Simulation summary

compound  system  functional  remark  Fermi contact coupling A_iso of ¹⁷O [MHz]  ¹⁷O hyperfine principal value (smallest in magnitude) [MHz]  principal value of A(¹⁷O) with the second-largest magnitude [MHz]  largest-magnitude ¹⁷O A-tensor principal component [MHz]
amorphous In-Ga-Zn oxide (In:Ga:Zn = 1:1:2)  O atom (neighbours Zn at 2.02 Å (which has 4 O), Zn at 2.05 Å (4 O), Zn at 2.07 Å (5 O), In at 2.11 Å (5 O); 2.41 Å from the defect) at an O vacancy with one H 4.0 Å away (charge 0; as H on metal; the missing O was bonded to 2 In and 2 Zn; the metals nearest to the vacant site are Ga at 1.8 Å, In at 2.0 Å, Zn at 2.1 Å, Zn at 2.8 Å and Zn at 3.3 Å)  HSE06 on r2SCAN geometries  not checked against measurements; a learned potential made the glass; this form is never the stable one in HSE06  -24.8  -15.6  -15.9  -42.9
amorphous mixed oxide of indium, gallium and zinc in the atomic proportions 2:1:1  O atom (neighbours Ga at 1.92 Å (which has 4 O), Zn at 2.13 Å (4 O), Zn at 2.13 Å (4 O), In at 2.28 Å (4 O); 4.52 Å from the defect) at an O vacancy (charge +1; the missing O was bonded to 2 In, 1 Ga and 1 Zn; nearest metals Ga at 2.2 Å, Zn at 2.2 Å, In at 2.4 Å, In at 2.7 Å and In at 3.2 Å)  LAK on r2SCAN geometries  not checked against measurements; a learned potential made the glass; this form is never the stable one in HSE06  -62.5  -54.2  -54.5  -78.9
amorphous In-Ga-O with In:Ga = 1:5  O atom (neighbours Ga at 1.85 Å (which has 5 O), Ga at 1.87 Å (5 O), Ga at 1.88 Å (3 O); 5.05 Å from the defect) at an O vacancy holding one H (charge 0; as H on metal; the missing O was bonded to 3 Ga; nearest metals Ga at 2.1 Å, Ga at 2.3 Å, Ga at 2.5 Å, Ga at 3.2 Å and In at 3.4 Å)  LAK on r2SCAN geometries  not checked against measurements; a learned potential made the glass; this form is never the stable one in HSE06  -30.4  -20.0  -20.2  -51.1
amorphous Ga-Zn-O with Ga:Zn = 1:2  O atom (neighbours Ga at 1.95 Å (which has 3 O), Zn at 1.97 Å (4 O), Zn at 1.99 Å (4 O), Zn at 2.03 Å (3 O); 2.3 Å from the defect) at an O vacancy with one H 2.1 Å away (charge 0; as H on metal; the missing O was bonded to 1 Ga and 3 Zn; the metals nearest to the vacant site are Ga at 1.7 Å, Zn at 2.1 Å, Zn at 2.4 Å, Zn at 2.4 Å and Zn at 3.3 Å)  LAK on r2SCAN geometries  not checked against measurements; a learned potential made the glass; it may ionize in a larger cell; this form is never the stable one in HSE06  -99.0  -90.0  -90.0  -117